Computed values

formula, case, method, remark, result
initially bare (110)-oriented rutile GeO₂ after replacement of 0.9 × 10¹⁴ O atoms/cm² with 2 F per atom removed, "reaction O(surface) + 2 HF(g) → 2 F(surface) + H2O(g), periodic surface cell, 1.07 nm² in area", HSE06//r2SCAN+rVV10, not checked against measurements; sensitive to the slab's thickness, mean reaction energy (from zero up to this coverage) -1.38 eV
"GaN(101̄0) with one NH₂ on each top Ga and one H on each top N, after 4.1 NH₂ per nm² are replaced by F", "reaction NH2(surface) + 1/2 F2(g) → F(surface) + 1/2 N2(g) + H2(g), periodic surface cell, 0.99 nm² in area", HSE06//r2SCAN+rVV10, not checked against measurements, mean reaction energy (from zero up to this coverage) -2.69 eV
"H-passivated 4H-SiC(0001̄), one H on each outermost C, after 1.0 O per nm² have been taken up", "reaction O(g) → O(surface), periodic surface cell, 0.98 nm² in area", r2SCAN+rVV10, "this method missed its lab check on metals; a rebuilt layer, which a real surface needn't reach; on the hexagonally stacked one of this polytype's two terraces", mean reaction energy (from zero up to this coverage) -4.64 eV
"initially bare Rh(100), after adsorbing 3.5 S per nm²", "reaction H2S(g) → S(surface) + H2(g), 1.15 nm² cell", rev-vdW-DF2//r2SCAN+rVV10, r2SCAN+rVV10 missed its lab check, mean reaction energy (from zero up to this coverage) -2.91 eV
"initially bare Ge(100), with buckled dimers (p(2×2)), after adsorbing 12.5 S per nm²", "reaction H2S(g) → S(surface) + H2(g), 1.28 nm² cell", rev-vdW-DF2//r2SCAN+rVV10, "r2SCAN+rVV10 missed its lab check on metals; a rebuilt layer, which a real surface needn't reach", mean reaction energy (from zero up to this coverage) -0.68 eV
"initially bare hexagonal La2O3(0001), after replacing 0.8 O per nm² by 2 Cl each", "reaction O(surface) + 2 HCl(g) → 2 Cl(surface) + H2O(g), 1.20 nm² cell", r2SCAN+rVV10, not checked against measurements, mean reaction energy (from zero up to this coverage) -2.68 eV
"bare tetragonal SrTiO₃(001), SrO-ended, after 9.9 O per nm² were each replaced by 2 F", "reaction O(surface) + F2(g) → 2 F(surface) + 1/2 O2(g), periodic surface cell, 1.21 nm² in area", r2SCAN+rVV10, "not checked against measurements; a rebuilt layer, which a real surface needn't reach", mean reaction energy (from zero up to this coverage) -5.45 eV
"H-adsorbed Nb(110) (θ = 1.1 H/nm², initially adsorbate-free surface)", "reaction 1/2 H2(g) → H(surface), periodic surface cell, 0.92 nm² in area", RPBE//r2SCAN+rVV10, r2SCAN+rVV10 missed its lab check, mean reaction energy (from zero up to this coverage) -0.81 eV
"β-phase Si₃N₄(101̄0) with 4.5 nm⁻² NH₂ and 4.5 nm⁻² NH, with 3.0 nm⁻² NH₂ exchanged for Cl", "reaction NH2(surface) + 1/2 Cl2(g) → Cl(surface) + 1/2 N2(g) + H2(g), periodic surface cell, 1.32 nm² in area", rev-vdW-DF2//r2SCAN+rVV10, not checked against measurements, mean reaction energy (from zero up to this coverage) -0.24 eV
"GaAs (110) surface, bare before adsorption, with 1.5 × 10¹⁴ F atoms/cm² adsorbed", "reaction F(g) → F(surface), periodic surface cell, 1.35 nm² in area", r2SCAN+rVV10, "this method missed its lab check on metals; a rebuilt layer, which a real surface needn't reach", mean reaction energy (from zero up to this coverage) -4.12 eV
"initially unpassivated silicon (111), 2×2 adatom model with rest atoms, after adsorbing 2.6 iodine atoms per nm²", "reaction HI(g) → I(surface) + 1/2 H2(g), periodic surface cell, 1.53 nm² in area", HSE06//r2SCAN+rVV10, "r2SCAN+rVV10 missed its lab check on metals; a rebuilt layer, which a real surface needn't reach", mean reaction energy (from zero up to this coverage) -1.86 eV
"initially bare Ag(111), after adsorbing 20.8 F per nm²", "reaction F(g) → F(surface), 0.86 nm² cell", rev-vdW-DF2//r2SCAN+rVV10, "r2SCAN+rVV10 missed its lab check; a rebuilt layer, which a real surface needn't reach", mean reaction energy (from zero up to this coverage) -3.41 eV
"rearranged form of bare C54-TiSi2(001), after adsorbing 3.8 S per nm²", "reaction 1/2 S2(g) → S(surface), 1.57 nm² cell", r2SCAN+rVV10, "not checked against measurements; a rebuilt layer, which a real surface needn't reach", mean reaction energy (from zero up to this coverage) -2.86 eV; mean reaction energy (from 0.6 per nm² up to this coverage) -2.83 eV
"S-adsorbed Ru(101̄0) (θ = 1.1 S/nm², initially adsorbate-free surface)", "reaction S(g) → S(surface), periodic surface cell, 0.92 nm² in area", rev-vdW-DF2//r2SCAN+rVV10, r2SCAN+rVV10 missed its lab check; r2SCAN+rVV10's magnetism here may be an artefact, mean reaction energy (from zero up to this coverage) -6.06 eV